formula & space group & case & method & remark & result \\
\hline
4-cation-layer (0001) free-standing slab of La$_2$O$_3$ in the hexagonal P-3m1 phase & - & indexed on a 3.9 × 3.9 × 6.1 Å cell, 2×2 supercell, 1 O per face each replaced by 2 Cl, per 53 Å² cell & r2SCAN on r2SCAN+rVV10 geometries & not checked against measurements; the film left that phase as it relaxed, and what it became depends on the search & area-normalized excess energy ΔE/2A (average of both faces, relative to the crystal and free HCl and H$_2$O at 0 K) 0.022 J m-2; energy relative to the bulk hexagonal (P-3m1) phase and free HCl and H2O at 0 K 9.3 meV per cation; ΔE per O → 2 Cl exchange vs. the bare slab (HCl in, H$_2$O out, negative if favorable) -2.565 eV; absolute difference in E$_{vac}$ between the top and bottom surfaces 0.00 eV \\
interstitial O near the interface of HfO2 on Si(001) & - & 0.6 Å into the Si from interface 2, the lower (001) face of Si against HfO2, bonded to 2 Si at charge +2, bonded to 2 Si at charge 0 & HSE06 & one site in one model; shallow levels aren't counted & equilibrium charge state at E$_F$ = E$_{VBM}$ of Si 2 e; equilibrium charge state at E$_F$ = E$_C$ in Si 0.00 e \\
amorphous Ga-Zn oxide (Ga:Zn = 2:1) & - & O atom (neighbours Ga at 1.83 Å (which has 3 O), Ga at 1.98 Å (5 O), Ga at 2.07 Å (5 O); 2.87 Å from the defect) at an O vacancy (charge 0; the missing O was bonded to 2 Ga and 1 Zn; nearest metals Ga at 1.5 Å, Ga at 1.6 Å, Zn at 1.6 Å, Zn at 3.7 Å and Ga at 3.8 Å) & r2SCAN with a full core hole & such values missed their lab check; a learned potential made the glass & O K-edge XAS onset shift vs. the same atom in the defect-free structure -0.75 eV; shift in the center of gravity of the O K-edge absorption relative to the same atom without the defect 0.03 eV \\
GaN & - & As$_\text{N}$–Mn$_\text{Ga}$ complex, charge +1, spin 3/2, about Cs symmetry, nucleus: Ga with 4 N at 1.92 to 1.98 Å, 2.88 Å from the atom with the most spin & r2SCAN on HSE06 geometries & the isotropic part lacks core polarization; in a test radical the isotropic part was over 25% off the all-electron value & Fermi contact term for ⁶⁹Ga 19.1 MHz; b(⁶⁹Ga) (axial hf term, A∥ = a + 2b) 1.05 MHz \\
h-BN & - & Be$_\text{B}$–Si$_\text{B}$ complex, at the measured lattice, charge -1, spin 1/2, about C1 symmetry, nucleus: N with 3 B at 1.44 to 1.45 Å, 3.17 Å from the atom with the most spin & r2SCAN on HSE06 geometries & this charge is never the stable one; in a test radical the isotropic part was over 25% off the all-electron value & isotropic hyperfine parameter A$_{iso}$ of ¹⁴N 15.1 MHz; axial part b of the ¹⁴N hyperfine interaction (A∥ = a$_{iso}$ + 2b) 2.76 MHz \\
ZrO$_2$ in the antipolar Pbca structure with a cation-site Sn doping level of 6.25% & - & on a (111) polar-phase template at -2% epitaxial strain, in its own energetically favored orientation, one Zr$_{30}$Sn$_2$O$_{64}$ quasirandom configuration & PBEsol & not checked against measurements & shortest edge length of the pseudo-cubic unit cell 4.992 Å; intermediate pseudocubic lattice parameter 5.039 Å; length of the longest pseudocubic cell edge 5.212 Å \\
interfacial Na at coincident Mo(001)/TiN(001) & - & most stable solute position, Γ = 1/0.79 atoms/nm², 8:9 interface supercell, twisted by 45°, TiN lattice strained -0.7% and -0.7% & r²SCAN & an idealized interface, with no sites tried inside the TiN & shortest Na–Ti interatomic distance involving the solute 2.53 Å; shortest Na–Mo interatomic distance involving the solute 2.88 Å; shortest Na–N interatomic distance involving the solute 3.01 Å; Bader partial charge of the Na impurity atom 0.72 e; magnetic moment of the Na solute (Hirshfeld) 0.00 Bohr magnetons; Voronoi volume of the Na solute 17.8 Å3 \\
w-AlN(0001) parallel-plate capacitor (RhAl(110) plates, shorted, V = 0) & - & 8 cation planes thick, CsCl-type RhAl strained to fit the film, abrupt single-domain model, polarized from bottom to top, with one N vacancy in the outermost layer at the top interface, one per 83 Å², neutral cell & PBEsol with a finer k-mesh on r2SCAN+rVV10 geometries & not checked against measurements; the electrode is strained by up to 6.4% & energy of vacancy formation (uncorrected, N$_2$ reservoir at 0 K) 3.13 eV \\
4H-SiC & P6$_3$mc & Si$_\text{C}$–O$_\text{i}$ complex, C_k site, net magnetic moment 1 μB when the charge is +1 and 0 μB when it is 0 & HSE06 & one charge is never the lowest (negative U) & total mass-weighted distortion ΔQ (+1/0) 2.21 amu^½ Å; largest shift in atomic position between the relaxed +1 and 0 charge states 0.26 Å \\
amorphous HfO$_2$ with a surface fluorine density of 6.7 nm⁻² & - & O atom (bonded to C, and to 2 Hf of the surface) of intact adsorbed HCOOH, coverage 0.84 × 10¹⁴ cm⁻² & HSE06 ΔSCF on r2SCAN+rVV10 geometries & its lab check passed, but had no case like this; one small patch, and a learned potential made the glass; the surface is metastable, as it has a lower form; at best metastable, as a reacted form is lower; a bond of the surface opens & BE(O 1s) relative to E$_{vac}$ of the surface prior to adsorption (single-line experimental calibration) 539.06 eV; XPS chemical shift of O 1s from the substrate component 3.43 eV \\
amorphous InGaZnO4 with 6.9 OH per nm² & - & loss peak (mostly the O-H stretch of hydrogen-bonded OH bonded to Ga and In) in the infrared difference spectrum (after less before, reacting groups only, field normal to the surface, 20 cm-1 line width) of the step O-SiH2(NHtBu)* + H2O → O-SiH2(OH)* + tBuNH2 (earlier: SiH2(NHtBu)2 binds at O-H and loses NHtBu as tBuNH2), 1.2 nm² cell & r2SCAN+rVV10 & such values missed their lab check in r2SCAN+rVV10; one small patch, and a learned potential made the glass; the product may have lower forms & ω$_{harm}$ 3205 cm⁻¹ \\
O vacancy with one H inside, in amorphous InZnO (cation ratio In:Zn = 1:5) & - & - & DD-PBE0 & a learned potential made the glass; not checked against measurements; leaves out levels buried in the valence band; some of its traps are shallow in r2SCAN, and may ionise in a larger cell & site-to-site spread (SD) of the occupied defect Kohn-Sham eigenvalue, charge state -1 0.42 eV \\
V$_2$AlC & P6$_3$/mmc & Ir$_\text{i}$ & optB86b-vdW on r2SCAN geometries & not checked against measurements & heat of solution of Ir from bulk iridium 2.25 eV \\
SiF(OH)$_2$(CH$_3$) + H$_2$O$_2$ reaction yielding SiF(OH)$_2$(OCH$_3$) + H$_2$O in water & - & 1 M in pure H2O, no dissociation, no explicit solvent waters & PBE0-D3(BJ)/SMD//B3LYP-D4 & checked against only a few measurements & free energy of reaction ΔG$_r$ (T = 25 °C) -314.7 kJ mol⁻¹ \\
the reaction CNH2* → CNH* + H* on Al-terminated Ni2Al3(10-11) & - & - & rev-vdW-DF2 & not checked against measurements & reaction energy with each species adsorbed separately 0.00 eV \\
the reaction Al(N(CH3)2)(Cp)* → Al(Cp)* + N(CH3)2* on Al-terminated NiAl(100) & - & - & rev-vdW-DF2 & this method missed its lab check; an adsorbate's ring lies on the surface, and has nearly left its metal & transition-state energy relative to the adsorbed reactant 1.08 eV \\
HfSiO4 & I41/amd & interstitial Ta & r²SCAN & this charge state isn't settled; may be far off, from a poor partition & tantalum Bader net charge at a total defect charge of +5 2.92 e; tantalum Bader net charge at a total defect charge of +4 2.56 e; tantalum Bader net charge at a total defect charge of +3 2.19 e; tantalum Bader net charge at a total defect charge of +2 1.79 e; tantalum Bader net charge at a total defect charge of +1 1.42 e; tantalum Bader net charge at a total defect charge of 0 1.00 e \\
single adatom of Hf at a step of type A (square microfacet) on Rh(111) & - & - & PBEsol & the same calculation in r2SCAN+rVV10 missed its lab check on barriers & upper-terrace diffusion barrier (hopping) 0.319 eV; barrier to adatom hopping along the ascending step edge, on the lower terrace side 0.451 eV; hopping barrier for interlayer transport down the step, measured from the upper-edge site 0.998 eV; Ehrlich–Schwoebel barrier for hopping (step-descent saddle energy minus terrace saddle energy) 0.985 eV; E$_a$ for step descent by exchange (initial state at the upper step edge) 0.412 eV; ES barrier for descent by exchange, E$_{saddle}$(step) − E$_{saddle}$(terrace) 0.399 eV \\
monoclinic ZrO$_2$ & - & Cl$_\text{O}$–Ta$_\text{Zr}$ complex, charge 0, spin 1, on the O site with 3 Zr at a mean 2.09 Å, about C1 symmetry, nucleus: O with 2 Zr at 2.05 to 2.08 Å and 1 Ta at 2.14 Å, 2.14 Å from the atom with the most spin & HSE06 & - & site-projected net spin of p character (PAW sphere) 0.005 electrons \\
reaction Co(acac)3* → Co(acac)2* + acac* on Si-terminated CoSi2(111) precovered with 5.4 Cl per nm² & - & 1.49 nm² cell, acac: acetylacetonate & harmonic transition-state theory on optB88-vdW//rev-vdW-DF2 & the same calculation in rev-vdW-DF2 missed its lab check on clean surfaces' barriers; the barrier may be far too high, as the path may not begin at the reactant's lowest pose; a lower path may have been missed; DFT didn't follow the whole path; may be too fast, as any rise to the separated fragments isn't counted & log10 of the forward rate coefficient in s⁻¹ at 200 °C 5.4; log10 of the forward rate coefficient in s⁻¹ at 300 °C 6.9; log10 of the forward rate coefficient in s⁻¹ at 400 °C 8.0; log10 of the unblocked reaction probability per gas-surface encounter at 300 °C (no blocking by the layer) -2.4 \\
β-Ga2O3 & C2/m & Be on Ga's site next to Sn on Ga's site, in its lowest form at each charge & HSE06 & not checked against measurements & relaxation volume of the defect with charge +1, electron chemical potential at the VBM -0.3 Å3; relaxation volume of the defect with charge +1, electron chemical potential at the CBM 7.1 Å3 \\
RuSi & Pm$\bar{3}$m & vacancy-assisted Li migration, occupying the Si lattice site, associated with a missing Si atom & r²SCAN & this method missed its lab check; may not be converged with the cell's size & activation energy of diffusion at a fixed vacancy concentration 2.72 eV \\
interstitial H in amorphous In-Si oxide (In:Si = 5:1) & - & - & HISS & a learned potential made the glass; not checked against measurements; some of its traps are shallow in r2SCAN, and may ionise in a larger cell & sample-to-sample standard deviation of the ε(+1/-1) charge transition level, each charge state at its most stable site 0.07 eV \\
Al$_2$O$_3$ (amorphous) on Ga$_2$O$_3$($\bar{2}$01) (β phase) & - & O atom (bonded to 3 Al at 1.76 to 1.84 Å; 2.2 Å from the defect's centre; 2.8 Å into the amorphous Al2O3 from the interface) at an O vacancy (charge +2; 4.4 Å into the amorphous Al2O3 from the interface) in a stack & HSE06 ΔSCF & atoms' shifts narrowly missed their lab check; one small model of the interface; the glass has partly ordered; includes this model's interface dipole & O 1s core-level shift (CLS) relative to the mean line inside the defect-free β-Ga$_2$O$_3$ 2.67 eV \\
amorphous In-Zn oxide (In:Zn = 1:2) & - & O atom (bonded to 3 In and 2 Zn at 2.15 to 2.53 Å), defect-free, quenched sample 7 & r²SCAN & such values missed their lab check; a learned potential made the glass & ¹⁷O quadrupole coupling constant (C_Q) -1.62 MHz; η$_Q$ 0.70 \\
reaction of [Rh(H$_2$O)$_6$]³⁺ with NH$_2$OH in water to yield [Rh(NH$_2$OH)(H$_2$O)$_5$]³⁺ and H$_2$O & - & ligand, in any protonation state: hydroxylamine & PBE0-D3(BJ)/SMD//B3LYP-D4 with 12 explicit outer waters & the same calculation in ωB97M-V/SMD missed its lab check; the method's mean absolute error on like measurements is 3.3 log units & log10 of the association constant at 25 °C 11.3 \\
amorphous Ga-Zn-O with Ga:Zn = 1:2 & - & O atom (neighbours Zn at 1.93 Å (which has 4 O), Zn at 1.98 Å (4 O), Zn at 2.05 Å (5 O), Zn at 2.15 Å (4 O); 2.5 Å from the defect) at interstitial H (charge -1; as H on metal; nearest metals Zn at 1.6 Å, Zn at 1.7 Å, Zn at 2.0 Å, Zn at 2.7 Å and Zn at 3.4 Å) & HSE06 ΔSCF on r2SCAN geometries & not checked against measurements; a learned potential made the glass; usually not the lowest form at this charge; without the cell's charged background, about 0.2 eV higher per unit of positive charge & O 1s core-level binding energy shift relative to the O average in the defect-free film -1.29 eV \\
cubic diamond (C) & - & As$_\text{C}$–H$_\text{i}$ complex, total magnetic moment 0 μB for q = +2 and 1 μB for q = +1 & r²SCAN & the pair isn't bound at some charges; such values missed their lab check & full width at half maximum of the emission band at 0 K for electron capture at charge +2 0.95 eV \\
La on the Hf sublattice at the 180° domain boundary on (010) in polar orthorhombic HfO$_2$ (Pca2_1, No. 29) & - & tetragonal pattern preserved, polar layers aligned, ε = +1% biaxial ⊥ polar axis, q = -1, site (0, 0, 0) in the non-polar parent cell, 53 Å² of wall per defect, O kept within its cation tetrahedron during wall motion & r2SCAN on r2SCAN+rVV10 geometries & not checked against measurements & energy barrier for moving the defect-free domain wall over the same wall area 0.330 eV \\
Si(100)-(2×1) with every dimer capped by one OH and one H, the OH groups aligned on one side of the row & - & C atom (in a molecule with no bond to the surface; bonded to 2 H, O and C) of intact adsorbed SiMe3(OEt), coverage 0.85 × 10¹⁴ cm⁻² & PBEsol ΔSCF on r2SCAN+rVV10 geometries & its lab check passed, but had no case like this; the surface is metastable, as it has a lower form & BE(C 1s) relative to E$_{vac}$ of the surface prior to adsorption (single-line experimental calibration) 291.71 eV \\
breaking of the silicon-silicon bond in SiH$_2$(SiH$_3$)-SiH$_3$ (a molecular model of silicon) by HF under aqueous conditions & - & 1 additional explicit water molecule(s), etchant 1 mol/L, associative pathway & ωB97M-V/SMD//B3LYP-D4 & this method missed its lab check; a structure keeps a stray imaginary mode & E$_{elec}$ rel. to isolated reactants (INT, adduct) 93.4 kJ mol⁻¹ \\
HCl* → Cl* + H* elementary step on the (112) facet of tetragonal WSi$_2$ (Si termination, 8.0 Cl/nm² precoverage) & - & in-plane cell area 1.24 nm² & harmonic transition-state theory on r2SCAN+rVV10//rev-vdW-DF2 & the same calculation in rev-vdW-DF2 missed its lab check on clean surfaces' barriers; the surface itself rearranges; the layer rearranges into a lower form than its reference; the layer has a lower arrangement that the search missed; counts from the reactant's rearranged layer; may include a further rebuilding of the surface & log10 of the forward rate coefficient in s⁻¹ at 200 °C 5.7; log10 of the forward rate coefficient in s⁻¹ at 300 °C 6.6; log10 of the forward rate coefficient in s⁻¹ at 400 °C 7.3 \\